DFT results

Task: estimate the r2SCAN+rVV10 result for orthorhombic Be2ClF7 (010) in Ama2 (remark: may be polar).
Answer: surface energy 0.71 J/m²

Q: What does DFT (r2SCAN) give for rhombohedral ZnGa4ON4 in R3m?
A: The r2SCAN high-frequency relative permittivity is 5.30.